r2SCAN ΔSCF on r2SCAN+rVV10 geometries run on (100)-oriented Si0.5Ge0.5 with a bare surface (tilted dimers, p(2×2) superstructure), Cl atom (bonded to Al, and to Si of the surface) of intact adsorbed AlMe2Cl, areal coverage of 0.82 per square nanometer (remark: its lab check passed, but had no case like this; one random arrangement of the alloy; at best metastable, as a reacted form is lower) finished: BE(Cl 2p3/2) relative to E_vac of the surface prior to adsorption (single-line experimental calibration) = 204.48 eV
PBEsol ΔSCF on r2SCAN+rVV10 geometries run on clean α-Al2O3(1-102) slab, Cl atom (bonded to Hf, and to Al of the surface; one of 3 alike) of intact adsorbed HfCl4, areal coverage of 0.82 per square nanometer (remark: its lab check passed, but had no case like this) finished: BE(Cl 2p3/2) relative to E_vac of the surface prior to adsorption (single-line experimental calibration) = 204.39 eV